Simulation summary

| crystal | system | method | remark | total energy difference with respect to the Pca2_1 ferroelectric film [meV per formula unit] |
|---|---|---|---|---|
| non-polar orthorhombic (Pbcn) HfO2 with Y on 6.25% of the cation sites and Nb on 6.25% of the cation sites | clamped to the polar phase's (001) plane at -2% biaxial strain, in its own lowest orientation, one quasi-random Hf28Y2Nb2O64 cell | r2SCAN meta-GGA | not checked against measurements | -15.5 |
| monoclinic ZrO₂ (P21/c) alloyed with La and Nb at 6.25% and 6.25% of the metal sites, respectively | clamped to the polar phase's (001) plane at -2% biaxial strain, in its own lowest orientation, one quasi-random Zr28La2Nb2O64 cell | HSE06 on r²SCAN+rVV10 geometries | not checked against measurements | -36.1 |
| nitrogen-substituted HfO₂ in the antipolar orthorhombic Pbca structure (3.12% of anion sites substituted, compensating vacancies on 1.56% of oxygen sites) | clamped to the polar phase's (111) plane at +2% biaxial strain, in its own lowest orientation, Hf32O61N2 cell | r2SCAN meta-GGA | not checked against measurements | -7.4 |
| charge-compensated Be-doped tetragonal HfO₂ (P42/nmc) with Be on 3.12% of cation sites and vacancies on 1.56% of O sites | clamped to the polar phase's (001) plane at 0% biaxial strain, in its own lowest orientation, one quasi-random Hf31BeO63 cell | r²SCAN+rVV10 | this method missed its lab check; the tetragonal cell is distorted, and is tetragonal only on average | 35.1 |
| polar orthorhombic HfO₂ (space group 29) with cation-site Nd at 6.25% and compensating O vacancies on 1.56% of the O sublattice | clamped to the polar phase's (111) plane at 0% biaxial strain, in its own lowest orientation, one quasi-random Hf30Nd2O63 cell | r²SCAN+rVV10 | not checked against measurements | 0.0 |
| Y/Ta co-doped orthorhombic Pbcn Hf₀.₅Zr₀.₅O₂ with 6.25% Y and 6.25% Ta on the cation sites | clamped to the polar phase's (001) plane at -2% biaxial strain, in its own lowest orientation, one quasi-random Hf14Zr14Y2Ta2O64 cell | r2SCAN meta-GGA | not checked against measurements | 4.2 |
| vacancy-compensated La-doped ZrO₂ in the antipolar Pbca structure, 6.25% La on cation sites, 1.56% V_O on O sites | clamped to the polar phase's (001) plane at -3% biaxial strain, in its own lowest orientation, one quasi-random Zr30La2O63 cell | HSE06 on r²SCAN+rVV10 geometries | not checked against measurements | -62.6 |
| antipolar orthorhombic (Pbca) HfO2 with Sc on 6.25% of the cation sites and compensating vacancies on 1.56% of the O sites | clamped to the polar phase's (111) plane at -2% biaxial strain, in its own lowest orientation, one quasi-random Hf30Sc2O63 cell | DFT-LDA | not checked against measurements | -23.4 |
| Sn-doped m-Hf₀.₅Zr₀.₅O₂ (P21/c), 6.25 cat% Sn | clamped to the polar phase's (111) plane at -2% biaxial strain, in its own lowest orientation, one quasi-random Hf15Zr15Sn2O64 cell | HSE06 on r²SCAN+rVV10 geometries | not checked against measurements; the monoclinic phase is strongly distorted | -33.4 |
| antipolar orthorhombic (Pbca) HfO2 with Mg on 6.25% of the cation sites and compensating vacancies on 3.12% of the O sites | clamped to the polar phase's (111) plane at +2% biaxial strain, in its own lowest orientation, one quasi-random Hf30Mg2O62 cell | DFT (PBEsol) | not checked against measurements | 2.2 |
| Ti-doped m-Hf₀.₅Zr₀.₅O₂ (P21/c), 12.5 cat% Ti | clamped to the polar phase's (001) plane at -2% biaxial strain, in its own lowest orientation, one quasi-random Hf14Zr14Ti4O64 cell | DFT (PBEsol) | not checked against measurements | -54.3 |
| Ti-doped m-ZrO₂ (P21/c), 12.5 cat% Ti | clamped to the polar phase's (001) plane at 0% biaxial strain, in its own lowest orientation, one quasi-random Zr28Ti4O64 cell | DFT (PBEsol) | not checked against measurements | -50.8 |
| ZrO₂:Ba (6.25 cat%) in the monoclinic P21/c phase with compensating V_O on 3.12% of sites | clamped to the polar phase's (001) plane at 0% biaxial strain, in its own lowest orientation, one quasi-random Zr30Ba2O62 cell | r2SCAN meta-GGA | not checked against measurements | -19.7 |
| polar orthorhombic Hf₀.₅Zr₀.₅O₂ (space group 29) with cation-site Y at 12.5% and compensating O vacancies on 3.12% of the O sublattice | clamped to the polar phase's (111) plane at -2% biaxial strain, in its own lowest orientation, one quasi-random Hf14Zr14Y4O62 cell | HSE06 on r²SCAN+rVV10 geometries | not checked against measurements | -0.4 |
| Hf₀.₅Zr₀.₅O₂:Ba (3.12 cat%) in the monoclinic P21/c phase with compensating V_O on 1.56% of sites | clamped to the polar phase's (111) plane at 0% biaxial strain, in its own lowest orientation, one quasi-random Zr16Hf15BaO63 cell | r²SCAN+rVV10 | not checked against measurements; the monoclinic phase is strongly distorted | 69.7 |
| tetragonal (P42/nmc) ZrO2 with uncompensated vacancies on 3.12% of the O sites | clamped to the polar phase's (111) plane at 0% biaxial strain, in its own lowest orientation, Zr32O62 cell | HSE06 on r²SCAN+rVV10 geometries | the same calculation in r2SCAN+rVV10 missed its lab check | 24.2 |
| HfO₂:Y (6.25 cat%) in the monoclinic P21/c phase with compensating V_O on 1.56% of sites | clamped to the polar phase's (001) plane at +2% biaxial strain, in its own lowest orientation, one quasi-random Hf30Y2O63 cell | HSE06 on r²SCAN+rVV10 geometries | not checked against measurements | -82.6 |
| polar orthorhombic Hf₀.₅Zr₀.₅O₂ (space group 29) with cation-site Sr at 3.12% and compensating O vacancies on 1.56% of the O sublattice | clamped to the polar phase's (111) plane at -2% biaxial strain, in its own lowest orientation, one quasi-random Zr16Hf15SrO63 cell | r2SCAN meta-GGA | not checked against measurements | 0.0 |
| charge-compensated Ga-doped tetragonal ZrO₂ (P42/nmc) with Ga on 6.25% of cation sites and vacancies on 1.56% of O sites | clamped to the polar phase's (111) plane at +2% biaxial strain, in its own lowest orientation, one quasi-random Zr30Ga2O63 cell | r2SCAN meta-GGA | the same calculation in r2SCAN+rVV10 missed its lab check; the tetragonal cell is distorted, and is tetragonal only on average | -1.2 |
| polar orthorhombic HfO₂ (space group 29) with cation-site Gd at 6.25% and compensating O vacancies on 1.56% of the O sublattice | clamped to the polar phase's (111) plane at +1% biaxial strain, in its own lowest orientation, one quasi-random Hf30Gd2O63 cell | HSE06 on r²SCAN+rVV10 geometries | not checked against measurements | 0.0 |
| polar orthorhombic ZrO₂ (space group 29) with cation-site Sc at 12.5% and compensating O vacancies on 3.12% of the O sublattice | clamped to the polar phase's (111) plane at 0% biaxial strain, in its own lowest orientation, one quasi-random Zr28Sc4O62 cell | DFT-LDA | not checked against measurements; the polar phase is strongly distorted; the best-oriented polar phase is strongly distorted | 0.0 |
| charge-compensated Y-doped tetragonal ZrO₂ (P42/nmc) with Y on 12.5% of cation sites and vacancies on 3.12% of O sites | clamped to the polar phase's (001) plane at +2% biaxial strain, in its own lowest orientation, one quasi-random Zr28Y4O62 cell | DFT (PBEsol) | the same calculation in r2SCAN+rVV10 missed its lab check; a more distorted form of the stress-free polar phase is lower; the tetragonal cell is distorted, and is tetragonal only on average | -17.2 |
| Ce-alloyed polar Pca2₁ HfO₂ with Ce on 12.5% of cation sites | clamped to the polar phase's (111) plane at -2% biaxial strain, in its own lowest orientation, one quasi-random Hf28Ce4O64 cell | r2SCAN meta-GGA | not checked against measurements | -0.4 |
| vacancy-compensated In-doped ZrO₂ in the antipolar Pbca structure, 6.25% In on cation sites, 1.56% V_O on O sites | clamped to the polar phase's (001) plane at -2% biaxial strain, in its own lowest orientation, one quasi-random Zr30In2O63 cell | HSE06 on r²SCAN+rVV10 geometries | not checked against measurements | -32.7 |
| tetragonal (P42/nmc) HfO2 with Ti on 12.5% of the cation sites | clamped to the polar phase's (001) plane at -2% biaxial strain, in its own lowest orientation, one quasi-random Hf28Ti4O64 cell | HSE06 on r²SCAN+rVV10 geometries | the same calculation in r2SCAN+rVV10 missed its lab check; the tetragonal cell is distorted, and is tetragonal only on average | -2.7 |
| antipolar orthorhombic (Pbca) ZrO2 with Sr on 6.25% of the cation sites and compensating vacancies on 3.12% of the O sites | clamped to the polar phase's (001) plane at -2% biaxial strain, in its own lowest orientation, one quasi-random Zr30Sr2O62 cell | HSE06 on r²SCAN+rVV10 geometries | not checked against measurements | -47.9 |
| monoclinic (P21/c) Hf0.5Zr0.5O2 with La on 12.5% of the cation sites and compensating vacancies on 3.12% of the O sites | clamped to the polar phase's (111) plane at +2% biaxial strain, in its own lowest orientation, one quasi-random Hf14Zr14La4O62 cell | HSE06 on r²SCAN+rVV10 geometries | not checked against measurements; the polar phase is strongly distorted | 16.0 |
| ZrO₂:Lu (6.25 cat%) in the monoclinic P21/c phase with compensating V_O on 1.56% of sites | clamped to the polar phase's (001) plane at +2% biaxial strain, in its own lowest orientation, one quasi-random Zr30Lu2O63 cell | DFT (PBEsol) | not checked against measurements | -77.1 |
| charge-compensated Gd-doped tetragonal Hf₀.₅Zr₀.₅O₂ (P42/nmc) with Gd on 12.5% of cation sites and vacancies on 3.12% of O sites | clamped to the polar phase's (001) plane at +2% biaxial strain, in its own lowest orientation, one quasi-random Hf14Zr14Gd4O62 cell | DFT (PBEsol) | the same calculation in r2SCAN+rVV10 missed its lab check; the tetragonal cell is distorted, and is tetragonal only on average | 10.7 |
| charge-compensated Sc-doped tetragonal HfO₂ (P42/nmc) with Sc on 12.5% of cation sites and vacancies on 3.12% of O sites | clamped to the polar phase's (111) plane at -2% biaxial strain, in its own lowest orientation, one quasi-random Hf28Sc4O62 cell | r²SCAN+rVV10 | this method missed its lab check; the tetragonal cell is distorted, and is tetragonal only on average | -6.1 |
| Sn-doped m-HfO₂ (P21/c), 6.25 cat% Sn | clamped to the polar phase's (111) plane at -2% biaxial strain, in its own lowest orientation, one quasi-random Hf30Sn2O64 cell | DFT (PBEsol) | not checked against measurements; the monoclinic phase is strongly distorted | -7.6 |
| monoclinic (P21/c) HfO2 with uncompensated vacancies on 3.12% of the O sites | clamped to the polar phase's (001) plane at +2% biaxial strain, in its own lowest orientation, Hf32O62 cell | HSE06 on r²SCAN+rVV10 geometries | not checked against measurements | -85.3 |